DFT-r2SCAN predicts that Al2AgNi3Hf2 (P3m1, #156) has an Al 3p PDOS per atom integrated over occupied states of 2.6 and an occupied Al 3p band centre relative to EF of -3.13 eV.

DFT-r2SCAN gives Ga2ScY3 (Ibam, #72) a Ga 4p PDOS per atom integrated over occupied states of 2.7 and an occupied Ga 4p band centre relative to EF of -1.47 eV.

DFT-r2SCAN gives Sn2InY2 (P4/mbm, #127) a Sn 5s PDOS per atom integrated over occupied states of 1.3, an occupied Sn 5s band centre relative to EF of -7.93 eV, a Sn 5p PDOS per atom integrated over occupied states of 2.9 and an occupied Sn 5p band centre relative to EF of -2.92 eV.

DFT-r2SCAN predicts that AlCuOTe (P4/nmm, #129) has a Cu 3d PDOS per atom integrated over occupied states of 9.7, an occupied Cu 3d band centre relative to EF of -3.45 eV, an Al 3p PDOS per atom integrated over occupied states of 0.9, an occupied Al 3p band centre relative to EF of -5.42 eV, an O 2p PDOS per atom integrated over occupied states of 5.1 and an occupied O 2p band centre relative to EF of -7.23 eV.

DFT-r2SCAN gives AlGaPt4La2 (P-3m1, #164) a La 5d PDOS per atom integrated over occupied states of 2.0, an occupied La 5d band centre relative to EF of -2.95 eV, a La 4f PDOS per atom integrated over occupied states of 0.2, an occupied La 4f band centre relative to EF of -2.40 eV, a Pt 5d PDOS per atom integrated over occupied states of 9.0 and an occupied Pt 5d band centre relative to EF of -3.52 eV.

r2SCAN+rVV10 gives Au2ZnGeTe4 (I-42m, #121) a Zn 3d PDOS per atom integrated over occupied states of 10, an occupied Zn 3d band centre relative to EF of -7.69 eV, an Au 5d PDOS per atom integrated over occupied states of 9.7, an occupied Au 5d band centre relative to EF of -4.27 eV, a Ge 4s PDOS per atom integrated over occupied states of 1.5 and an occupied Ge 4s band centre relative to EF of -9.71 eV.

DFT-r2SCAN gives PtRhW2 (Pmm2, #25) a W 5d PDOS per atom integrated over occupied states of 4.9, an occupied W 5d band centre relative to EF of -2.90 eV, a Rh 4d PDOS per atom integrated over occupied states of 8.2, an occupied Rh 4d band centre relative to EF of -3.22 eV, a Pt 5d PDOS per atom integrated over occupied states of 8.7 and an occupied Pt 5d band centre relative to EF of -4.72 eV.

DFT-r2SCAN predicts that Sc2Cu4Be3 (Fmmm) has a Sc 3d PDOS per atom integrated over occupied states of 1.9, an occupied Sc 3d band centre relative to EF of -1.95 eV, a Cu 3d PDOS per atom integrated over occupied states of 9.7 and an occupied Cu 3d band centre relative to EF of -3.40 eV.

DFT-r2SCAN predicts that NiVAs (P-62m, #189) has a V 3d PDOS per atom integrated over occupied states of 4.0, an occupied V 3d band centre relative to EF of -2.00 eV, a Ni 3d PDOS per atom integrated over occupied states of 8.9, an occupied Ni 3d band centre relative to EF of -2.47 eV, an As 4s PDOS per atom integrated over occupied states of 1.6 and an occupied As 4s band centre relative to EF of -12.86 eV.

DFT-r2SCAN gives Cm2AuP2O (C2/m, #12) a per-atom curium 6d orbital population (occupied states) of 1.8, a centroid of the occupied Cm 6d PDOS (EF = 0) of -4.32 eV, a per-atom curium 5f orbital population (occupied states) of 7.1, a centroid of the occupied Cm 5f PDOS (EF = 0) of -3.69 eV, an Au 5d PDOS per atom integrated over occupied states of 9.5 and an occupied Au 5d band centre relative to EF of -5.80 eV.

DFT-r2SCAN gives η-MgZn2 (P63/mmc) a Zn 3d PDOS per atom integrated over occupied states of 10 and an occupied Zn 3d band centre relative to EF of -7.96 eV.

r2SCAN+U predicts that Hf2CrBa3O9 (C2/m, #12) has an O 2p PDOS per atom integrated over occupied states of 5.1 and an O 2p-band center vs. VBM (occupied states) of -2.20 eV.